DFT (r2SCAN) predicts that YNiRu2B in No. 123 has a CIE 1976 lightness of 78, an a* of -1, a CIE b* of 2 and a chroma in the CIE L*a*b* colour space of 3.
DFT (r2SCAN) predicts that La2Cu5Au5 in No. 47 has a CIE 1976 lightness of 76, an a* of 1, a CIE b* of 3 and a chroma in the CIE L*a*b* colour space of 4.
DFT (r2SCAN) predicts that Ti4Ge2CO in No. 164 has a CIE 1976 lightness of 78, an a* of 0.00, a CIE b* of 4 and a chroma in the CIE L*a*b* colour space of 4.
DFT (r2SCAN) gives YRuIrGe2 in No. 119 a CIE 1976 lightness of 72, an a* of 0.00, a CIE b* of 5 and a chroma in the CIE L*a*b* colour space of 5.